formula, space group, case, theory, remark, ⁷³Ge hyperfine principal value A1 (ordered by increasing magnitude) [MHz], ⁷³Ge A-tensor principal component (second largest in magnitude) [MHz], ⁷³Ge principal hyperfine coupling constant (largest in magnitude) [MHz]
wurtzite GaN, P63mc, "Fe on Ga's site next to Ge on Ga's site, charge 0, spin 2, about C1 symmetry, nucleus: Ge with 4 N at 1.83 to 1.89 Å, part of the defect, 3.22 Å from the atom with the most spin", HSE06, the isotropic part lacks core polarization, -0.03, 0.12, 0.21